{"formula": "TiPt2S3Se3", "sg": "Cm, #8", "case": "constrained to the HfPt2S3Se3 lattice", "xc": "rVV10", "remark": "without LO-TO splitting", "highest-frequency Γ mode without LO–TO splitting [1/cm]": 364}
{"formula": "chalcopyrite zinc tin diphosphide", "sg": "I-42d, #122", "xc": "PET-OMAD-S (machine-learned potential)", "volume [Å³ per atom]": 22.3}
{"formula": "potassium tellurate(IV) (K2TeO3)", "sg": "Cc, #9", "xc": "HSE06", "calculated direct band gap [eV]": 4.630}
{"formula": "ZrPdZn2", "sg": "Imm2, #44", "xc": "r2SCAN", "lattice parameter a [Å]": 4.486, "b-axis lattice constant [Å]": 4.489, "lattice parameter c [Å]": 6.379, "calculated density [g/cm^3]": 8.488, "average distance from each atom to its closest neighbor [Å]": 2.752, "average bond length from Zr to its 8 closest atoms [Å]": 2.753}
{"formula": "SrGaP", "sg": "P4/nmm, #129", "xc": "HSE06", "formation energy per atom [eV/atom]": -0.74}
{"formula": "Fr2CsH3", "sg": "I4/mmm, #139", "xc": "PBEsol", "volume [Å³ per atom]": 31.6}
{"formula": "Lu2Pd2PBiO2", "sg": "P4mm", "case": "on the lattice of La2Pd2PBiO2", "xc": "HSE06", "density of electronic states g(E) within roughly 0.2 eV on either side of the Fermi level [states/eV per atom]": 0.470}
{"formula": "BaPdGa3", "sg": "I4mm, #107", "xc": "HSE06", "calculated band gap Eg [eV]": 0.00}
{"formula": "Mo3Rh2Co", "sg": "P-6m2, #187", "xc": "HSE06", "density of electronic states g(E) within roughly 0.2 eV on either side of the Fermi level [states/eV per atom]": 0.746, "spin polarisation of the electronic states near the Fermi level [%]": -4.81}
{"formula": "TiMnCoSn", "sg": "F-43m", "xc": "PET-OMat-S (machine-learned potential)", "formation energy per atom [eV/atom]": -0.27}
{"formula": "Eu2Au4ZnGaIn2", "sg": "C222, #21", "xc": "PBEsol", "spin polarisation of the electronic states near the Fermi level [%]": 63.41, "largest on-site spin moment [Bohr magnetons]": 6.766}
{"formula": "Cd2MgSeTe2", "sg": "Imm2, #44", "xc": "optB88-vdW", "calculated direct band gap [eV]": 0.835}
{"formula": "wurtzite BeO", "sg": "P63mc", "case": "+1.5% biaxial strain in the (11-20) plane", "xc": "r2SCAN", "lattice parameter a [Å]": 2.721, "lattice parameter c [Å]": 4.442, "calculated density [g/cm^3]": 2.949, "average distance from each atom to its closest neighbor [Å]": 1.650, "shortest Be–neighbor distance in the first coordination shell [Å]": 1.650, "d_max from Be to its first coordination shell [Å]": 1.676, "experimental value": "unstrained BeO (P63mc): a = 2.698 Å; unstrained BeO (wurtzite, P63mc): density 3.03 g/cm³"}
{"formula": "Cu2TiSnO6", "sg": "Pmm2, #25", "xc": "HSE06+D3(BJ)", "remark": "not the ground state", "net spin moment [μB/atom]": 0.20}
{"formula": "Au2GeSSe2", "sg": "Imm2", "xc": "HSE06", "formation energy per atom [eV/atom]": -0.05}
{"formula": "Sc2Ir3Ga", "sg": "R-3m", "xc": "r²SCAN+rVV10", "density of electronic states g(E) within roughly 0.2 eV on either side of the Fermi level [states/eV per atom]": 0.616}